{"compound": "orthorhombic aluminum tungstate (Al₂W₃O₁₂)", "space_group": "Pbcn, #60", "method": "GW (G0W0 from r2SCAN)", "theoretical bandgap [eV]": 7.53}
{"compound": "monoclinic MnGeTe₄", "space_group": "C2/m, #12", "method": "HSE06", "theoretical bandgap [eV]": 0.00}